Zn₄CuPt (space group C2/m, monoclinic)
functional: vdW-DF3-opt1
density of states within about 0.2 eV of the Fermi level: 0.298 states/eV per atom

NiHfSrAs₂ (space group I4̄m2, tetragonal), constrained to the SrTiNiAs₂ lattice
functional: DFT-PBEsol
density of states within about 0.2 eV of the Fermi level: 0.133 states/eV per atom